Computed values

Task: estimate the HISS result for H_i near SiO$_{2}$ on polar-face 4H-SiC (model 3) (2.3 Å into the 4H-SiC from interface 2, the C face, (000-1), of 4H-SiC against SiO2, bonded to 1 C at charge +1, bonded to 3 Si at charge -1) (remark: one site in one model; its depth differs with its charge; the same calculation in HSE06 missed its lab check).
Answer: transition level above valence band of 4H-SiC (+1/-1) 2.46 eV